{"compound": "orthorhombic K2NiCrF7", "space_group": "Imma", "method": "PBE+U", "magnetic moment per atom [μB/atom]": 0.46}